First-principles data

| compound | case | method | remark | result |
|---|---|---|---|---|
| freestanding monolayer h-BN with As substituted at the N site | - | HSE06 | depends on the cell's size; a lower bound, as the guest's own compounds aren't counted; not checked against measurements | uncharged-defect formation energy (B-rich, μ_As from solid As) 2.14 eV; uncharged-defect formation energy (N-rich, μ_As from solid As) 4.81 eV |
| inward hopping of N at the Ru (10-10) facet | 1.4 N atoms/nm², from its most stable site up to 2.15 Å deep to that 2.15 to 4.3 Å deep | r2SCAN+rVV10 on rescaled rev-vdW-DF2 geometries | - | effective barrier for the overall process, ZPE not included 2.32 eV |